HSE06-D3(BJ)//r2SCAN+rVV10 run on bare anatase TiO2(101), etch step CF3I(g) → CF3 (on 1 O and 1 Ti) + I (on 1 Ti) (CF3I breaking its C-I bond), 1.16 nm² cell (remark: not checked against measurements) finished: initial-state adsorption energy Ead (negative for binding) = -0.63 eV, reaction energy from separated reactants to product = -1.42 eV
r2SCAN+rVV10 run on clean InP(110), etch step *InBr + Br2(g) → *InBr-Br + Br (on 1 P), where Br is shared with In (Br2 splitting its Br-Br bond; once the site has reacted with 1 Br2), cell area 1.47 nm² (remark: the saddle covers only a later part of the step) finished: q_Bader(In, reacting atom) at the TS = 1.19 e, q_Bader(P, reacting atom) at the TS = -0.81 e